Simulation summary

- CH2C(CH2)NH2* → CH2C(CH2)NH* + H* step on the (001) face of Al/Cu-terminated η2-CuAl, indexed with b < c < a: rev-vdW-DF2 (remark: not checked against measurements) reaction energy for separately adsorbed reactants and products -0.38 eV
- H-terminated Ge(111) (one H per surface Ge atom), etch step (*Ge)GeF3 → *GeF + GeF2(g) (GeF2 leaving; once the site has reacted with 2 HF), 1.25 nm² surface cell: RPBE//r2SCAN+rVV10 (remark: r2SCAN+rVV10 missed its lab check on desorption; may include the relief of strain in an etched pit) rxn energy (to sep. products) 0.13 eV
- decomposition of surface-bound SiCH3 to surface-bound CH3 and silicon adatom on Pt(111): optB88-vdW//rev-vdW-DF2 (remark: not checked against measurements) reaction energy for separately adsorbed reactants and products 0.65 eV
- surface reaction Ru(cyclo[CH2CHCHCHCHCH])(CO)3_ads → Ru(CO)3_ads + cyclo[CH2CHCHCHCHCH]_ads on Ru(10-11): rev-vdW-DF2 (remark: this method puts whole depositions too far uphill; an adsorbate's ring lies on the surface, and has nearly left its metal; a ligand is bound by another atom than usual) reaction energy for separately adsorbed reactants and products -0.22 eV